DFT results

single Ga atom on freestanding monolayer 1H-WS<sub>2</sub> with a V_W defect, landing site, 80 atoms in the sheet supercell
functional: r²SCAN+rVV10
HOMO energy relative to the vacuum level on the atom's side: -5.69 eV
lowest unoccupied molecular orbital (LUMO) energy with respect to the vacuum on the atom's side of the sheet: -5.12 eV